Computed values

[RPBE//rev-vdW-DF2] the reaction CHCHCHCHC* → CCHCHCHC* + H* on Co(0001) (remark: not checked against measurements): ΔE_rxn (species adsorbed separately) = -0.60 eV
[rev-vdW-DF2//r2SCAN+rVV10] otherwise Cl-covered Si(001)-2×1, reaction Cl* + H* → HCl(g) (recombinative desorption) at the two atoms of one dimer (Si-Cl and Si-H), 2.36 nm² cell (remark: not checked against measurements): reaction energy to the separated products = 2.78 eV, reaction energy with products still adsorbed = 2.21 eV, desorption energy of the gas-phase product = 0.57 eV
[r2SCAN+rVV10//rev-vdW-DF2] amidinate ligand loss from adsorbed Al(iPr-amd)(CH3)2 to give Al(CH3)2* and iPr-amd* on the mixed Al–Ni termination of NiAl(110), iPr-amd: N,N'-diisopropylacetamidinate (remark: this method puts whole depositions too far uphill): ΔE_rxn (species adsorbed separately) = -0.37 eV
[rev-vdW-DF2] *CH3C(N)NC(CH2)O → *CH3C(N)NC(CH)O + *H over Cu(111) (remark: not checked against measurements): ΔE_rxn (species adsorbed separately) = 0.79 eV
[r2SCAN+rVV10] bare tungsten(110), reaction [C2H6N]* + HfCp2Cl2 → Cl* + [C2H6N]Hf(C5H5)2Cl (HfCp2Cl2 = dichlorobis(cyclopentadienyl)hafnium) at a full inhibitor layer of bis(dimethylamino)dimethylsilane (bound by SiMe2(NMe2)2 → SiC4H12N* + C2H6N*; 1.3 per nm²), 1.48 nm² cell (remark: not checked against measurements): energy of the adsorbed products relative to the separated reactants = -0.12 eV, overall energy change of reaction from isolated reactants to isolated products = 0.79 eV
[r2SCAN+rVV10] amorphous Si36N22C28H54 (SiCN:H, [H] = 39 at.%), reaction Si-C + HF → Si-F + H-C of one molecule with one Si-C bond, at one 1.89 Å bond picked for a low product, with the attacked Si bonded to 1 H, 1 N and 2 C, and the leaving C to 1 H and 3 Si at angles of 90°, 110° and 146° to the bond (remark: this method missed its lab check on reaction energies; the glass is a bond-switching model): reaction energy ΔE referenced to the isolated molecule and the bare glass, negative if favorable = -2.65 eV
[RPBE//rev-vdW-DF2] bond scission of adsorbed CH2NCH2 that gives CH2N* and CH2* on the Si-terminated (111) surface of NiSi2 (remark: not checked against measurements): ΔE_rxn (species adsorbed separately) = 0.13 eV
[HSE06-D3(BJ)//r2SCAN+rVV10] otherwise H-covered 4H-SiC(000-1) with bilayer steps, reaction SiH2Cl2(g) → SiHCl2* + H* (dissociative adsorption) at two neighbouring atoms of a step's edge (bare Si and bare Si), 2.62 nm² cell (remark: not checked against measurements; a structure isn't fully relaxed; its electronic state is in doubt): reaction energy relative to the separated reactants = -3.51 eV
[rev-vdW-DF2] Al(CH3)3F* → Al(CH3)2F* + CH3* on the Al-terminated γ-TiAl (110) surface (remark: this method puts whole depositions too far uphill): ΔE_rxn (species adsorbed separately) = -0.36 eV
[RPBE//r2SCAN+rVV10] clean (110) surface of Mo, reaction F* + H* → HF (ligand's removal by adsorbed hydrogen; following HF → F* + H*), 1.12 nm² cell (remark: not checked against measurements): reaction energy to the separated products = 1.49 eV, reaction energy with products still adsorbed = 1.46 eV, desorption energy of the gas-phase product = 0.03 eV
[rev-vdW-DF2] Ru(10-15) surface step *Ru(acac)2 → *Ru(CH3C(O)CHC(CH2)O)(acac) + *H, acac: acetylacetonate (remark: this method puts whole depositions too far uphill): ΔE_rxn (species adsorbed separately) = -0.70 eV
[rev-vdW-DF2//r2SCAN+rVV10] a-HfO2 slab with 6.7 surface OH per nm², reaction [C2H5S]* + HfCp(NMe2)3 → NMe2* + [C2H5S]Hf(C5H5)(NMe2)2 (HfCp(NMe2)3 = (cyclopentadienyl)tris(dimethylamido)hafnium) at a full inhibitor layer of ethanethiol (bound by EtSH + OH* → C2H5S* + H2O; 3.3 per nm²), less one molecule per cell,, 1.19 nm² cell (remark: not checked against measurements; one patch of a glass that a learned potential made): energy of the adsorbed products relative to the separated reactants = -0.76 eV
[RPBE//rev-vdW-DF2] elementary step SiCl2I2* + * → SiCl2I* + I* on tetragonal WSi2(112) with Si termination (remark: not checked against measurements; an adsorbate has partly split): ΔE_rxn (species adsorbed separately) = -0.91 eV
[RPBE//rev-vdW-DF2] reaction chain-C6* → CCCCC* + C* on Co/Si-terminated CoSi(100), chain-C6: a chain of bare carbon atoms (remark: not checked against measurements; the surface itself rearranges): ΔE_rxn (species adsorbed separately) = 1.62 eV
[optB88-vdW//rev-vdW-DF2] the reaction COH* → OH* + C* on Al-terminated Al3Ta(110) (remark: not checked against measurements): ΔE_rxn (species adsorbed separately) = -1.38 eV
[RPBE//rev-vdW-DF2] reaction Ir(EtCp)* + O* → Ir(cyclo[C(CHCH3)CHCHCHCH])* + OH* on Ir(111) (remark: this method puts whole depositions too far uphill): ΔE_rxn (species adsorbed separately) = 0.81 eV
[rev-vdW-DF2] the reaction CH3Br* → CH3* + Br* on Al-terminated Al3Ti(110) (remark: not checked against measurements): ΔE_rxn (species adsorbed separately) = -1.40 eV
[HSE06-D3(BJ)//r2SCAN+rVV10 with a ωB97M-V cluster correction] a-SiO2 with a surface Si-CH3 concentration of 4.1 × 10¹⁴ cm⁻², etch step (*O)3Si(CH3) + H2O(g) → (*O)2Si(CH3)(OH) + *OH (H2O breaking the Si-O back bond), at the Si that starts bonded to O at 1.62, O at 1.64, O at 1.67 and C at 1.85 Å, whose 1.62 Å bond breaks, 1.45 nm² cell (remark: not checked against measurements; may include the release of crowding strain; one patch of a glass that a learned potential made; one site of one small amorphous model): reaction energy from separated reactants to product = 0.34 eV
[optB88-vdW//rev-vdW-DF2] reaction Rh(Cp)* → Rh* + (Cp)* on Al/Rh-terminated RhAl(110) (remark: this method puts whole depositions too far uphill): ΔE_rxn (species adsorbed separately) = 0.86 eV
[RPBE//rev-vdW-DF2] CH3C* → CH2C* + H* on the N-terminated ε-TaN(10-11) surface (remark: not checked against measurements): ΔE_rxn (species adsorbed separately) = -0.26 eV
[optB88-vdW//rev-vdW-DF2] the reaction ring-C6* → chain-C6* on Al/Sc-terminated Al3Sc(111), chain-C6: a chain of bare carbon atoms, ring-C6: a ring of bare carbon atoms (remark: not checked against measurements): ΔE_rxn (species adsorbed separately) = 0.72 eV
[rev-vdW-DF2//r2SCAN+rVV10] clean (110) surface of Nb, reaction MoO2Cl2 → MoO2Cl* + Cl* (dissociative adsorption), 1.23 nm² cell (remark: not checked against measurements; other bonds change too): reaction energy relative to the separated reactants = -6.17 eV
[r2SCAN+rVV10] a-Al2O3 slab with 7.2 surface OH per nm², reaction SiMe2(NMe2)2 → SiMe2(NMe2)* + NMe2* (SiMe2(NMe2)2 = bis(dimethylamino)dimethylsilane), 1.11 nm² cell (remark: not checked against measurements; a product has no bond to the surface, and might desorb; one patch of a glass that a learned potential made; other bonds change too; the slab has a lower form): adsorbed-product state energy with respect to the isolated reactants (with annealing of the surface) = -1.44 eV
[rev-vdW-DF2//r2SCAN+rVV10] Si0.5Ge0.5(100)(2×1) with one H per dimer atom, etch step F2(g) → F (on a further Si) + F (on its neighbour Si), with the surface's Si-Si and Ge-Si parted (the first reaction of F2 near the Ge-Si back bond of (*Si)2(*SiH)GeH), at a site where one Si atom starts bonded to Si at 2.36, Si at 2.36, Si at 2.39, Ge at 2.41 Å, 1.22 nm² cell (remark: not checked against measurements; its electronic state is in doubt; one random arrangement of the alloy): reaction energy from the separated reactants to the product = -5.14 eV